DFT results

| crystal | symmetry | functional | bulk modulus [GPa] |
|---|---|---|---|
| NaCr3O8 | C2/m | r2SCAN+U | 45 |